When a (11-20) surface slab of Sc2AsSe (about 10 Å thick ({110} on the underlying cubic axes), with Lu for the outermost Sc) is calculated with GGA-PBEsol, the mean distance to the nearest neighbour is 2.670 Å, the height between the outermost atoms is 8.056 Å and the distance from a replaced site to the nearest atom of the rest of the film is 2.634 Å.